Simulation summary

| crystal | space group | method | result |
|---|---|---|---|
| La2RuI | R-3m, #166 | r2SCAN+rVV10 | spin polarization of the current (negative for minority spin) 0.0 %; √⟨v_F²⟩ 4.63 10⁵ m/s; minimum directional plasma frequency 1.94 eV; ρλ 24.7 10⁻¹⁶ Ω m²; resistivity × electron MFP, best axis 19.5 10⁻¹⁶ Ω m²; resistivity–mean free path product along the least favorable axis 52.7 10⁻¹⁶ Ω m² |
| Nb2V3Ga | R-3m, #166 | DFT-r2SCAN | spin polarization of the current (negative for minority spin) 0.0 %; minimum directional plasma frequency 3.04 eV; highest Drude plasma frequency along any direction 3.04 eV; ρλ 13.5 10⁻¹⁶ Ω m²; resistivity × electron MFP, best axis 13.0 10⁻¹⁶ Ω m²; resistivity–mean free path product along the least favorable axis 14.6 10⁻¹⁶ Ω m² |
| PaRuSn | Pnma, #62 | DFT-r2SCAN | spin polarization of the current (negative for minority spin) 0.0 %; minimum directional plasma frequency 1.68 eV; highest Drude plasma frequency along any direction 2.18 eV; ρλ 26.6 10⁻¹⁶ Ω m²; resistivity × electron MFP, best axis 22.1 10⁻¹⁶ Ω m²; resistivity–mean free path product along the least favorable axis 31.6 10⁻¹⁶ Ω m² |
| Lu2IrSi3 | P6/mmm | r2SCAN+rVV10 | spin polarization of the current (negative for minority spin) 0.0 %; √⟨v_F²⟩ 5.62 10⁵ m/s; minimum directional plasma frequency 3.15 eV; ρλ 20.7 10⁻¹⁶ Ω m²; resistivity × electron MFP, best axis 12.7 10⁻¹⁶ Ω m²; resistivity–mean free path product along the least favorable axis 29.9 10⁻¹⁶ Ω m² |
| Y5Ir2Bi | I4/mcm, #140 | DFT-r2SCAN | spin polarization of the current (negative for minority spin) 0.0 %; minimum directional plasma frequency 2.11 eV; highest Drude plasma frequency along any direction 2.26 eV; ρλ 25.6 10⁻¹⁶ Ω m²; resistivity × electron MFP, best axis 24.9 10⁻¹⁶ Ω m²; resistivity–mean free path product along the least favorable axis 26.9 10⁻¹⁶ Ω m² |
| YTl2O | P4/nmm | r2SCAN+rVV10 | spin polarization of the current (negative for minority spin) 0.0 %; √⟨v_F²⟩ 10.09 10⁵ m/s; minimum directional plasma frequency 1.06 eV; ρλ 16.7 10⁻¹⁶ Ω m²; resistivity × electron MFP, best axis 11.4 10⁻¹⁶ Ω m²; resistivity–mean free path product along the least favorable axis 246.5 10⁻¹⁶ Ω m² |
| TlCu2S2 | I4/mmm, #139 | DFT-r2SCAN | spin polarization of the current (negative for minority spin) 0.0 % |
| TiNi3P2 | Pmn2_1, #31 | DFT-PBEsol | spin polarization of the current (negative for minority spin) 0.0 % |